Simulation summary

When HCl-treated amorphous HfO$_{2}$ (bare before treatment, 2.5 HCl/nm² adsorbed) (1.20 nm^2 surface supercell) is calculated with r2SCAN+rVV10 (remark: a rebuilt layer, which a real surface needn't reach; from a provisional projection; one patch of a glass that a learned potential made), the mean Cl-Hf ICOHP (added Cl bonded to 2 Hf) is -2.91 eV and the mean Cl-Hf bond order ICOBI (added Cl bonded to 2 Hf) is 0.44.